Calculated properties

r2SCAN meta-GGA predicts that Ca6RhPd5 (space group Cmmm) has an average Bader charge of Ca of 1.32 e, an average Bader charge of Rh of -1.46 e and an average Bader charge of Pd of -1.29 e.

r2SCAN+rVV10 gives Cs3GaTe4 (space group #44) an average Bader charge of Cs of 0.78 e, an average Bader charge of Ga of 0.65 e and an average Bader charge of Te of -0.74 e.

r2SCAN meta-GGA predicts that EuNi9Si2 (space group #141) has an average Bader charge of Eu of 1.42 e, an average Bader charge of Ni of -0.25 e and an average Bader charge of Si of 0.44 e.

r2SCAN+rVV10 predicts that LiTl2ScCl6 (space group Fm-3m) has an average Bader charge of Li of 0.91 e, an average Bader charge of Tl of 0.81 e, an average Bader charge of Sc of 2.01 e and an average Bader charge of Cl of -0.76 e.

r2SCAN meta-GGA predicts that Zr2AlSi (space group #38) has an average Bader charge of Zr of 1.22 e, an average Bader charge of Al of -0.13 e and an average Bader charge of Si of -2.32 e.

r2SCAN+rVV10 gives C8H6N4O8 (space group P21/c) an average Bader charge of C of 0.38 e, an average Bader charge of H of 0.13 e, an average Bader charge of O of -0.57 e and an average Bader charge of N of 0.17 e.

r2SCAN+rVV10 gives Rb2KAt3 (space group P-3m1) an average Bader charge of Rb of 0.81 e, an average Bader charge of K of 0.82 e and an average Bader charge of At of -0.81 e.

r2SCAN+U gives BaNi3(CO3)4 (space group #155) an average Bader charge of Ba of 1.65 e, an average Bader charge of Ni of 1.45 e, an average Bader charge of C of 2.36 e and an average Bader charge of O of -1.29 e.

r2SCAN+rVV10 gives KNa2IrCl6 (space group #146) an average Bader charge of K of 0.85 e, an average Bader charge of Na of 0.88 e, an average Bader charge of Ir of 1.07 e and an average Bader charge of Cl of -0.61 e.

r2SCAN+rVV10 predicts that Hg3ZrSe2Br6 (space group P21/c) has an average Bader charge of Hg of 0.54 e, an average Bader charge of Zr of 2.27 e, an average Bader charge of Se of -0.15 e and an average Bader charge of Br of -0.60 e.

r2SCAN meta-GGA predicts that Hf3IrCu2 (space group P-3m1) has an average Bader charge of Hf of 1.51 e, an average Bader charge of Ir of -2.53 e and an average Bader charge of Cu of -1.00 e.

r2SCAN meta-GGA predicts that Mn2CuAl (space group #99) has an average Bader charge of Mn of 0.04 e, an average Bader charge of Cu of -0.97 e and an average Bader charge of Al of 0.89 e.

r2SCAN+rVV10 gives RbSrSbS4 (space group #11) an average Bader charge of Rb of 0.85 e, an average Bader charge of Sr of 1.57 e, an average Bader charge of Sb of 1.63 e and an average Bader charge of S of -1.01 e.

r2SCAN+U+rVV10 gives RbCaCrCl6 (space group #163) an average Bader charge of Rb of 0.89 e, an average Bader charge of Ca of 1.60 e, an average Bader charge of Cr of 1.68 e and an average Bader charge of Cl of -0.69 e.

r2SCAN meta-GGA gives Bi2WO6 (space group #136) an average Bader charge of Bi of 2.05 e, an average Bader charge of W of 3.13 e and an average Bader charge of O of -1.21 e.

r2SCAN meta-GGA predicts that CoCuSn4 (space group #123) has an average Bader charge of Co of -0.39 e, an average Bader charge of Cu of -0.36 e and an average Bader charge of Sn of 0.19 e.

r2SCAN meta-GGA gives LaMgPdSn2 (space group #119) an average Bader charge of La of 1.48 e, an average Bader charge of Mg of 1.55 e, an average Bader charge of Pd of -0.97 e and an average Bader charge of Sn of -1.03 e.

r2SCAN+rVV10 predicts that C5H4OS3 (space group #14) has an average Bader charge of C of 0.06 e, an average Bader charge of H of 0.06 e, an average Bader charge of O of -1.20 e and an average Bader charge of S of 0.22 e.

r2SCAN+U gives AgBiCu2F8 (space group #97) an average Bader charge of Ag of 0.83 e, an average Bader charge of Bi of 2.31 e, an average Bader charge of Cu of 1.41 e and an average Bader charge of F of -0.75 e.

r2SCAN meta-GGA predicts that V3Rh3Pt2 (space group #47) has an average Bader charge of V of 1.19 e, an average Bader charge of Rh of -0.47 e and an average Bader charge of Pt of -1.07 e.

r2SCAN+rVV10 gives Sr2CaInO (space group P4/mmm) an average Bader charge of Sr of 1.30 e, an average Bader charge of Ca of 1.33 e, an average Bader charge of In of -2.35 e and an average Bader charge of O of -1.57 e.

r2SCAN meta-GGA gives Ti3Nb4V2 (space group #2) an average Bader charge of Ti of 0.70 e, an average Bader charge of Nb of -0.44 e and an average Bader charge of V of -0.16 e.

r2SCAN meta-GGA gives Ca2LaRuC4 (space group #12) an average Bader charge of Ca of 1.46 e, an average Bader charge of La of 1.40 e, an average Bader charge of Ru of -0.54 e and an average Bader charge of C of -0.95 e.

r2SCAN meta-GGA gives MgHfZnIn (space group #47) an average Bader charge of Mg of 1.50 e, an average Bader charge of Hf of 0.85 e, an average Bader charge of Zn of -1.05 e and an average Bader charge of In of -1.30 e.

r2SCAN+rVV10 predicts that Ba4AsPBr2 (space group #10) has an average Bader charge of Ba of 1.37 e, an average Bader charge of As of -1.86 e, an average Bader charge of P of -1.90 e and an average Bader charge of Br of -0.85 e.

r2SCAN meta-GGA gives Na5CuAs2 (space group P63/mmc) an average Bader charge of Na of 0.79 e, an average Bader charge of Cu of -0.40 e and an average Bader charge of As of -1.79 e.

r2SCAN meta-GGA gives BaCrS3 (space group #194) an average Bader charge of Ba of 1.55 e, an average Bader charge of Cr of 1.40 e and an average Bader charge of S of -0.98 e.

r2SCAN meta-GGA predicts that BaPdAl (space group #57) has an average Bader charge of Ba of 1.05 e, an average Bader charge of Pd of -1.99 e and an average Bader charge of Al of 0.93 e.

r2SCAN meta-GGA predicts that Rb3Pt2O6 (space group #148) has an average Bader charge of Rb of 0.87 e, an average Bader charge of Pt of 1.60 e and an average Bader charge of O of -0.97 e.

r2SCAN meta-GGA gives MnVS3 (space group P21/m) an average Bader charge of Mn of 1.30 e, an average Bader charge of V of 1.51 e and an average Bader charge of S of -0.94 e.

r2SCAN meta-GGA gives Ca2Au15In2 (space group R-3m) an average Bader charge of Ca of 1.53 e, an average Bader charge of Au of -0.28 e and an average Bader charge of In of 0.54 e.

r2SCAN meta-GGA gives Mn2CuSnGe (space group #51) an average Bader charge of Mn of 0.41 e, an average Bader charge of Cu of -0.13 e, an average Bader charge of Sn of -0.16 e and an average Bader charge of Ge of -0.53 e.